1. Zn segregated at the Σ5 (310)[001] symmetric tilt grain boundary in fcc Al, energetically preferred site, 1.01 nm² of boundary area per solute atom: r2SCAN minimum Zn-Al distance from the solute 2.53 angstrom, Q_Bader(Zn solute) -0.94 e, Voronoi volume V_V of solute Zn 16.5 Å^3